Computed values

r2SCAN with spin-orbit coupling predicts that Li2Hg2S3 in I-4m2, #119 has an overall uniaxial spin fraction at the conduction band minimum in r²SCAN of 50 % and a valley splitting energy at the top of the valence band with the r2SCAN meta-GGA of 0.000 meV.
r2SCAN with spin-orbit coupling predicts that GaAlSe2 in R3m has an overall uniaxial spin fraction at the conduction band minimum in r²SCAN of 49 % and a valley splitting energy at the top of the valence band with the r2SCAN meta-GGA of 0.000 meV.
r2SCAN with spin-orbit coupling gives BaPbZr2O6 in R3, #146 an overall uniaxial spin fraction at the conduction band minimum in r²SCAN of 50 % and a valley splitting energy at the top of the valence band with the r2SCAN meta-GGA of 4 meV.
r2SCAN with spin-orbit coupling predicts that KBiTi2O6 in I4mm, #107 has an overall uniaxial spin fraction at the conduction band minimum in r²SCAN of 50 % and a valley splitting energy at the top of the valence band with the r2SCAN meta-GGA of 0.000 meV.